Formula & Symmetry & Method & Volume [Å³/atom] \\
\hline
triclinic Pb4MgIn2O8 & P-1 & r2SCAN & 16.6 \\